Simulation summary

Calculations on BaCaSi4 in Pbam with r2SCAN yield a real permittivity ε′ at 633 nm of -3.7 and an ε_2 at 633 nm of 11.